Simulation summary

marcasite-type ruthenium dinitride, substitutional Zn impurity at the Ru site, site fraction 1/8 by HSE06 hybrid DFT => electronic DOS in a window of about ±0.4 eV centered on the Fermi energy 0.187 states/eV per atom
Cr2Ni5Rh (I4/mmm) by r2SCAN meta-GGA => computed band gap 0.00 eV
BaWN3 (P1), substitutional C impurity at the N site (site 5 of 6), site fraction 1/18 by r2SCAN meta-GGA => ΔE_sub 1.23 eV
Ca2Ir4ZnGa3 (P-4m2), Al substituting for Ga (5-fold site), 16.7% Al by r2SCAN-L => electronic DOS in a window of about ±0.4 eV centered on the Fermi energy 0.364 states/eV per atom